Calculated properties

formula; symmetry; theory; lattice constant a [Å]; density [g/cm³]; mean distance to the nearest neighbour [Å]; shortest distance from H to its first shell of neighbours [Å]; longest distance from H to its first shell of neighbours [Å]; measured
delta-TiH2; Fm-3m; PBEsol; 4.376; 3.954; 1.895; 1.895; 1.895; a = 4.475 Å (cubic, 300 K), density 3.75 g/cm³ (fcc)